Computed values

NH2/NH-terminated β-Si3N4(0001) (6.0 and 6.0 nm⁻², respectively), reaction NH2* + H2O2 → OOH* + NH3 (surface group's replacement), cell area 1.50 nm²
functional: HSE06-D3(BJ)//r2SCAN+rVV10
remark: not checked against measurements; a higher saddle may lie on the way; the saddle covers only part of the step
E_act (adsorbed reactants → TS): 1.68 eV
transition state energy ETS referenced to the non-interacting reactants: 1.04 eV
reverse barrier from the adsorbed products: 1.63 eV

H-terminated Si(110) (one H per surface Si atom), etch step (*Si)(*SiH)2SiBr + H2O(g) → (*Si)(*SiH)SiBr(OH) + *SiH2 (H2O breaking the Si-Si chain bond), cell area 1.25 nm²
functional: HSE06-D3(BJ)//r2SCAN+rVV10
remark: r2SCAN+rVV10 missed its lab check on barriers
E_act (adsorbed reactants → TS): 2.65 eV
transition state energy ETS referenced to the free reactants: 2.48 eV
reverse barrier: 1.72 eV

amorphous SiO2 with 4.1×10¹⁴ F atoms/cm², ligand transfer F* + Ga(CH3)3 → CH3* + GaF(CH3)2, which hands CH3 to a top Si atom (originally bonded to 3 O and 1 F), 1.45 nm² supercell
functional: ωB97M-V//r2SCAN+rVV10
remark: r2SCAN+rVV10 missed its lab check on barriers; one patch of a glass that a learned potential made; the surface is metastable, as it has a lower form
E(TS) − E(adsorbed state): 1.40 eV
apparent activation barrier relative to the separated reactants: 0.77 eV
reverse barrier from the adsorbed products: 1.29 eV
overall energy barrier, desorption included (largest energy rise from any state to any later state): 1.40 eV

Ge(100)(2×1) with two Br atoms per dimer (one on each Ge), etch step (*Ge)2(*GeBr)GeBr + H2O(g) → (*Ge)2GeBr(OH) + *GeHBr (H2O breaking the Ge-Ge dimer bond), cell area 1.28 nm²
functional: rev-vdW-DF2//r2SCAN+rVV10
remark: r2SCAN+rVV10 missed its lab check on barriers
E_act (adsorbed reactants → TS): 1.65 eV
transition state energy ETS referenced to the free reactants: 1.18 eV
reverse barrier: 0.21 eV
overall barrier height (largest energy of any state relative to any preceding state): 1.65 eV

H-passivated Ge(001)-(2×1), reaction GaCH3(g) + H* → GaH(CH3)* (insertion in a surface bond) at a surface Sn atom next to Ge, 2.56 nm² supercell
functional: HSE06-D3(BJ)//r2SCAN+rVV10
remark: not checked against measurements
barrier height referenced to the adsorbed state: 0.43 eV
relative energy of the transition state (zero = separated reactants): -0.15 eV
reverse barrier: 1.52 eV

(110) MgF2 surface, ligand transfer F* + AlCl(CH3)2 → CH3* + AlFCl(CH3), which hands CH3 to a top Mg atom (originally bonded to 5 F; already with 1 CH3 in place of as many F), 1.58 nm² supercell
functional: rev-vdW-DF2//r2SCAN+rVV10
remark: r2SCAN+rVV10 missed its lab check on barriers; no saddle was found; the ligand ends on another atom
E(TS) − E(adsorbed state): 2.71 eV

dimerized Si0.5Ge0.5(100)-(2×1) with all dimer atoms singly capped by hydrogen, etch step (*Ge)(*Si)(*SiH)Ge(OH) + H2O(g) + H2O(g) → (*Si)(*SiH)Ge(OH)2 + *GeH + H2O(g) (H2O breaking the Ge-Ge back bond, with a second H2O as the proton's relay), at the Ge initially bonded to O (1.81 Å), Si (2.40 Å), Si (2.47 Å) and Ge (2.45 Å), breaking its 2.45 Å bond, 1.22 nm² cell
functional: RPBE//r2SCAN+rVV10
remark: r2SCAN+rVV10 missed its lab check on barriers; one random arrangement of the alloy
E_act (adsorbed reactants → TS): 2.09 eV
transition state energy ETS referenced to the free reactants: 1.98 eV
reverse barrier from the adsorbed products: 1.00 eV

otherwise H-terminated diamond(001)-(2×1) surface, reaction SiH3* → SiH2* + H* (decomposition of an adsorbed fragment; the group's H moves to a surface C atom that is bonded to its site) at the two atoms of one dimer (C-SiH3 and bare C), 1.01 nm² supercell
functional: rev-vdW-DF2//r2SCAN+rVV10
remark: r2SCAN+rVV10 missed its lab check on barriers
activation energy Ea: 0.82 eV
reverse barrier: 1.45 eV

bare WZ ZnO (10-10) surface, etch step SF4(g) → F (on 2 Zn) + SF3 (on 1 O) (SF4 breaking its S-F bond), cell area 1.34 nm²
functional: RPBE//r2SCAN+rVV10
remark: not checked against measurements; a barrierless path may exist; the path starts from an adduct; the saddle covers only a later part of the step
E_act (adsorbed reactants → TS): 0.05 eV
transition state energy ETS referenced to the free reactants: -0.43 eV

hydroxylated monoclinic HfO2(-111), with 2.3 terminal OH and 2.3 bridging OH per nm², reaction O-AlMeCl* + H2O → O-AlCl(OH)* + CH4 (co-reactant's ligand exchange; following O-H* + AlMe2Cl → O-AlMeCl* + CH4; the grafted Al is bonded to one O and one OH of the surface), 1.31 nm² cell
functional: HSE06-D3(BJ)//r2SCAN+rVV10
remark: r2SCAN+rVV10 missed its lab check on barriers; a higher saddle may lie on the way; a lower path may exist; the barrier may be largely the molecule's release from another site
barrier height referenced to the adsorbed state: 1.82 eV
relative energy of the transition state (zero = separated reactants): 0.46 eV
reverse barrier from the adsorbed products: 2.10 eV

α-AlF3(01-12) at its fivefold-coordinated site, ligand transfer F* + TiCl4 → Cl* + TiFCl3, which hands Cl to a top Al atom (originally bonded to 5 F; already with 1 Cl in place of as many F), 1.92 nm² supercell
functional: ωB97M-V//r2SCAN+rVV10
remark: r2SCAN+rVV10 missed its lab check on barriers; no saddle was found; other bonds change too; the barrier may be largely the molecule's release from another site; the ligand ends on another atom
E(TS) − E(adsorbed state): 1.65 eV

TiN(111), with a full layer of NH in the places of the next N, reaction N-H* + ZrCl4 → N-ZrCl3* + HCl (first ligand exchange), 0.93 nm² supercell
functional: RPBE//r2SCAN+rVV10
remark: r2SCAN+rVV10 missed its lab check on barriers
barrier height referenced to the adsorbed state: 0.47 eV
relative energy of the transition state (zero = separated reactants): 0.79 eV
reverse barrier from the adsorbed products: 0.74 eV
overall activation energy, largest rise from any state to a later one, with desorption included: 0.79 eV

amorphous Si2N2O with 1.7 NH2, 3.4 OH and 3.4 NH per nm², etch step (*N)(*O)2Si(NH2) + HF(g) + HF(g) → (*O)2SiF(NH2) + *NH + HF(g) (HF breaking the Si-N back bond, with a second HF as the proton's relay), at the Si that starts bonded to O at 1.63, O at 1.64, N at 1.71 and N at 1.72 Å, whose 1.72 Å bond breaks, 1.18 nm² cell
functional: r2SCAN+rVV10
remark: this method missed its lab check on barriers; a higher saddle may lie on the way; its edge-sharing tetrahedra may be unusually reactive; one patch of a glass that a learned potential made; one site of one small amorphous model; the saddle covers only part of the step; the surface is metastable, as it has a lower form
E_act (adsorbed reactants → TS): 1.11 eV
transition state energy ETS referenced to the free reactants: -0.71 eV
back-reaction barrier from an intermediate: 0.71 eV
overall activation energy (maximum energy rise from any state to any later state, desorption included): 1.26 eV

clean (1-102) face of α-phase Al2O3, etch step CHF3(g) → CHF2 (on 1 Al and 1 O) + F (on 1 Al) (CHF3 breaking its C-F bond), cell area 1.22 nm²
functional: r2SCAN+rVV10
remark: not checked against measurements
E_act (adsorbed reactants → TS): 1.42 eV
transition state energy ETS referenced to the free reactants: 0.59 eV
reverse barrier: 2.48 eV
overall barrier height (largest energy of any state relative to any preceding state): 1.42 eV

ZrO2(-111) (monoclinic, fluorinated surface, 18.0 F/nm²), ligand transfer F* + TiCl4 → Cl* + TiFCl3, which hands Cl to a top Zr atom (originally bonded to 5 F and 3 O; already with 2 Cl in place of as many F), 1.33 nm² supercell
functional: rev-vdW-DF2//r2SCAN+rVV10
remark: r2SCAN+rVV10 missed its lab check on barriers; a ligand has nearly transferred in the adsorbed state; a lower path may exist; other bonds change too; the products lie above the transition state; the saddle covers only part of the step; the starting surface has a lower form; the surface is metastable, as it has a lower form
E(TS) − E(adsorbed state): 0.35 eV

(0001) face of 4H-SiC with one hydrogen atom bonded to every surface silicon atom, etch step (*C)3SiH + H2O2(g) → (*C)2SiH(OH) + *C(OH) (H2O2 breaking the Si-C back bond), cell area 0.98 nm²
functional: r2SCAN+rVV10
remark: this method missed its lab check on barriers; a higher saddle may lie on the way; a lower path may exist; a structure isn't fully relaxed; on the hexagonally stacked one of this polytype's two terraces; other bonds change too; the saddle covers only part of the step; the saddle may be that of another motion
E_act (from an intermediate): 5.44 eV
transition state energy ETS referenced to the free reactants: 0.90 eV
back-reaction barrier from an intermediate: 5.74 eV

clean r-TiO2(110), reaction N2H4 → NHNH2* + H* (dissociative adsorption), 1.15 nm² supercell
functional: HSE06-D3(BJ)//r2SCAN+rVV10
remark: r2SCAN+rVV10 missed its lab check on barriers; sensitive to the slab's thickness
barrier height referenced to the adsorbed state: 0.61 eV
relative energy of the transition state (zero = separated reactants): -1.31 eV
reverse barrier: 0.17 eV

hydroxylated bixbyite Y2O3(111), with 3.1 bridging OH per nm², reaction O-H* + Y(MeCp)3 → O-Y(MeCp)2* + MeCpH (first ligand exchange), 1.94 nm² cell
functional: rev-vdW-DF2//r2SCAN+rVV10
remark: r2SCAN+rVV10 missed its lab check on barriers; a higher saddle may lie on the way
barrier height referenced to the adsorbed state: 0.96 eV
relative energy of the transition state (zero = separated reactants): -0.34 eV
reverse barrier from the adsorbed products: 0.58 eV